compound & system & functional & remark & result \\
\hline
P-doped silica glass (PSG, atomic P/Si = 1/8, Si₃₂P₄O₇₄ supercell) & reaction P-O + H2 → P-H + H-O of one molecule with one P-O bond, at one 1.55 Å bond picked as typical, with the attacked P bonded to 4 O, and the leaving O to 1 P and 1 Si at an angle of 145° to the bond, in the product & r²SCAN+rVV10 & the glass is a bond-switching model & net atomic charge on the attacked P (Bader) 3.46 e; Bader charge on the leaving O atom -1.45 e; Bader charge of the molecule-derived attacking H -0.47 e; transferred-H Bader charge 0.66 e \\
borophosphosilicate glass with three B and two P to 14 Si (modelled as Si28B6P4O75) & reaction P-O + NH3 → P-NH2 + H-O of one molecule with one P-O bond, at one 1.58 Å bond picked as typical, with the attacked P bonded to 4 O, and the leaving O to 1 B and 1 P at an angle of 140° to the bond, in the product & r²SCAN+rVV10 & the glass is a bond-switching model; other bonds change too & net atomic charge on the attacked P (Bader) 3.76 e; Bader charge on the leaving O atom -1.49 e; QTAIM charge of the molecule's N atom -1.69 e; transferred-H Bader charge 0.69 e \\